Computed values

| formula | system | theory | remark | ¹¹⁵In C_Q [MHz] | electric field gradient asymmetry parameter |
|---|---|---|---|---|---|
| amorphous oxide of In and Zn in the atomic ratio 5:1 | In atom (with a share of the trapped electrons; neighbours O at 2.17, 2.25, 2.30, 2.32 and 2.45 Å; nearest metal Zn at 2.79 Å; 3.53 Å from the defect) at interstitial H (charge -1; as a hydroxyl; nearest metals Zn at 2.4 Å, In at 2.6 Å, In at 2.6 Å, In at 2.7 Å and In at 2.9 Å) | r2SCAN | such values missed their lab check, which had only other elements; a learned potential made the glass; metals trap two of the electrons, and in HSE06 such forms are almost never as stable as charge +1; includes a lasting rearrangement of the glass | -301 | 0.05 |